{"compound": "freestanding (111)-oriented monoclinic HfO2 (P21/c) thin film with a thickness of 5 cation layers", "system": "O adatoms bound as peroxide, 4 per 49 Å² on each surface", "method": "r2SCAN+rVV10", "remark": "not checked against measurements", "average bond length d_avg of surface O coordinated to 3 metal atoms [Å]": 2.05, "mean Bader charge of 3-coordinate oxygen at the surface [e]": -1.27, "average bond length d_avg of surface O coordinated to 4 metal atoms [Å]": 2.22, "mean Bader charge of 4-coordinate oxygen at the surface [e]": -1.35, "mean bond length of peroxide O bound to 1 cation (at the surface) [Å]": 2.05, "mean Bader charge of peroxide O bound to 1 cation (at the surface) [e]": -0.56}